{"formula": "RbKLiAlF6", "sg": "#216", "xc": "DFT (PBE)", "ΔH_f [eV/atom]": -3.17}
{"formula": "Pb2MnF6", "sg": "#139", "experimental value": "Pb2MnF6 (tetragonal, P42/nbc): density 7.1 g/cm³ (powder, pycnometry)", "xc": "r²SCAN+U", "crystallographic density D_x [g cm⁻³]": 7.49, "energy relative to the most stable decomposition products [meV atom⁻¹]": 44}
{"formula": "Pt4Cu3Al", "sg": "#139", "xc": "DFT (r2SCAN)", "ΔH_f [eV/atom]": -0.46}
{"formula": "Nb(BF4)F4", "sg": "#113", "xc": "DFT (r2SCAN)", "net spin moment [μB per atom]": 0.00}
{"formula": "MnCr2S4", "sg": "C2/m", "xc": "DFT (r2SCAN)", "ΔH_f [eV/atom]": -1.06}
{"formula": "NBr3Cl2", "sg": "#160", "xc": "r²SCAN+D3", "V/N [Å3/atom]": 26.6}
{"formula": "ordered InSb0.25As0.75", "sg": "#215", "xc": "DFT (r2SCAN)", "V/N [Å3/atom]": 30.1}
{"formula": "MnSiF6", "sg": "#163", "xc": "r²SCAN+U", "crystallographic density D_x [g cm⁻³]": 3.60, "energy relative to the most stable decomposition products [meV atom⁻¹]": 8}